{"compound": "hexagonal Ge3C", "space_group": "P-6m2", "method": "GGA-PBEsol", "K0 [GPa]": 89}
{"compound": "half-Heusler HfPtGe", "space_group": "F-43m", "method": "LDA", "K0 [GPa]": 184}